DFT results

GGA-PBEsol run on La2NiO4 [Cmce] finished: net magnetization = 0.08 μB per atom